{"formula": "alpha-NbO2", "xc": "HSE12s", "calculated largest spacing between adjacent energy levels near the Fermi level [eV]": 1.571, "calculated HOMO-LUMO energy gap ΔE_HL [eV]": 1.571, "experiment": "band gap = 0.88 eV"}
{"formula": "monoclinic AlNbO4", "sg": "#15", "case": "neutral Nb vacancy, 24-atom host supercell", "xc": "HSE06", "calculated largest spacing between adjacent energy levels near the Fermi level [eV]": 1.127, "calculated HOMO-LUMO energy gap ΔE_HL [eV]": 1.083, "net spin magnetization integrated over the cell [μ_B]": 5, "maximum site-projected spin moment [μ_B]": 0.942}
{"formula": "monoclinic ordered Mg0.2Cd0.6Zn0.2Te", "sg": "#8", "case": "neutral Zn on the Te site (next to 3 Cd and 1 Zn), 30-atom host supercell", "xc": "WC", "calculated largest spacing between adjacent energy levels near the Fermi level [eV]": 0.511, "calculated HOMO-LUMO energy gap ΔE_HL [eV]": 0.046}
{"formula": "In3GaTeSe3", "sg": "Pmn21", "case": "neutral Ga interstitial, 32-atom cell", "xc": "LDA", "calculated largest spacing between adjacent energy levels near the Fermi level [eV]": 0.479, "calculated HOMO-LUMO energy gap ΔE_HL [eV]": 0.000}